Computed values

Formula & Symmetry & Functional & Calculated direct QP gap minus fundamental QP gap (G_0W_0, SOC included) [eV] \\
\hline
Ag3InGa2Se6 & #82 & G0W0@r²SCAN (with r²SCAN's spin-orbit coupling added) & 0.00 \\
TiSi2O6 & C2/c & G0W0@r²SCAN & 0.03 \\
half-Heusler TiPtGe & F-43m & G0W0@r²SCAN (with r²SCAN's spin-orbit coupling added) & 0.94 \\
AgCd2InS4 & #31 & G0W0@r²SCAN (with r²SCAN's spin-orbit coupling added) & 0.00 \\